r²SCAN+rVV10 gives AuF2 (Cmce, orthorhombic) (remark: without LO-TO splitting) a top optical phonon of 470 cm⁻¹. r2SCAN predicts that F6GaSc (Fm-3m, cubic) (remark: has imaginary modes; without LO-TO splitting) has a top optical phonon of 679 cm⁻¹. r2SCAN predicts that Ca3LaNP2 (Immm, orthorhombic) (remark: has imaginary modes; without LO-TO splitting) has a top optical phonon of 390 cm⁻¹. r2SCAN gives D022 Al3Nb (I4/mmm, tetragonal) (remark: without LO-TO splitting) a top optical phonon of 366 cm⁻¹. r2SCAN gives Nb3O24P6Sn (R3, rhombohedral) (remark: has imaginary modes; without LO-TO splitting) a top optical phonon of 1244 cm⁻¹. r2SCAN gives Si4Y3 (Cmcm, orthorhombic) (remark: has imaginary modes; without LO-TO splitting) a top optical phonon of 363 cm⁻¹. r2SCAN predicts that B4BaO12Sc3 (R32, rhombohedral) (remark: without LO-TO splitting) has a top optical phonon of 1276 cm⁻¹. r²SCAN+rVV10 predicts that Cs4MnSe4 (Ccce, orthorhombic) (remark: without LO-TO splitting) has a top optical phonon of 307 cm⁻¹. r2SCAN gives Cu8O7 (I-4m2) (remark: without LO-TO splitting) a top optical phonon of 676 cm⁻¹. r2SCAN predicts that Bi3MnS6 (P21/m, monoclinic) (remark: has imaginary modes; without LO-TO splitting) has a top optical phonon of 373 cm⁻¹. r2SCAN predicts that GaMgO4Rh (Imma, orthorhombic) (remark: without LO-TO splitting) has a top optical phonon of 704 cm⁻¹. r²SCAN+rVV10 predicts that Cl9Rb3Sc2 (R-3c, rhombohedral) (remark: without LO-TO splitting) has a top optical phonon of 361 cm⁻¹. r2SCAN gives alpha-O8Pb3V2 (remark: without LO-TO splitting) a top optical phonon of 850 cm⁻¹. r²SCAN+rVV10 gives As2Cs2Rb2Zn (R-3m, rhombohedral) (remark: without LO-TO splitting) a top optical phonon of 331 cm⁻¹. r2SCAN predicts that skutterudite EuFe4Sb12 (remark: without LO-TO splitting) has a top optical phonon of 262 cm⁻¹. r²SCAN+rVV10 gives Cr2O8Ti (C2/c, monoclinic) (remark: without LO-TO splitting) a top optical phonon of 1074 cm⁻¹.